Formula  Space group  Theory  Cell volume per atom [Å^3/atom]
Cl3Cs2FH2  Fmm2, orthorhombic  DFT-PBEsol  27